Compound, Space group, Case, Functional, Remark, Result
CaCrO3, -, "(001)-oriented film, thickness: approx. 8 Å", MVS, not the ground state, density of states within about 0.2 eV of the Fermi energy 0.547 states/eV per atom; near-EF spin polarization 100 %; largest single-site spin moment (m_max) 2.491 Bohr magnetons
MoNb2W8 (100) surface, "C2/m, No. 12", 15.6 Å thick film, HSE06 hybrid DFT, -, density of states within about 0.2 eV of the Fermi energy 0.457 states/eV per atom
half-Heusler PtScSn, -, -, HSE06 hybrid DFT, -, density of states within about 0.2 eV of the Fermi energy 0.666 states/eV per atom; ⟨vF⟩ 4.929 10⁵ m/s
IrRh, "Pmmn, No. 59", -, LDA (VWN), -, density of states within about 0.2 eV of the Fermi energy 1.097 states/eV per atom
Au2MgMn (110) surface, "Fm-3m, No. 225", 9.0 Å thick film, r2SCAN+rVV10, doubtful, density of states within about 0.2 eV of the Fermi energy 0.420 states/eV per atom
InPtSr, "P-62m, No. 189", -, DFT (PBEsol), -, density of states within about 0.2 eV of the Fermi energy 0.557 states/eV per atom
Ti2Ni2Ga, P4/mbm, "(101) surface, 9.6 Å film", HSE06 hybrid DFT, -, density of states within about 0.2 eV of the Fermi energy 0.428 states/eV per atom
YPd5Al2, I4/mmm, "(100) surface, 10.2 Å film", HSE06 hybrid DFT, -, density of states within about 0.2 eV of the Fermi energy 0.328 states/eV per atom
Pd2Sn (010) surface, "Pnma, No. 62", 8.7 Å thick film, DFT (PBEsol), -, density of states within about 0.2 eV of the Fermi energy 0.505 states/eV per atom
AlPt2Y (11-20) surface, "R-3m, No. 166", 8.7 Å thick film, rev-vdW-DF2, -, density of states within about 0.2 eV of the Fermi energy 0.542 states/eV per atom
CNbSnV (11-20) surface, "P-6m2, No. 187", 4.7 Å thick film, r2SCAN meta-GGA, -, density of states within about 0.2 eV of the Fermi energy 0.532 states/eV per atom
Cu4Y3Zn2 (110) surface, "C2/m, No. 12", 11.6 Å thick film, HISS, -, density of states within about 0.2 eV of the Fermi energy 0.579 states/eV per atom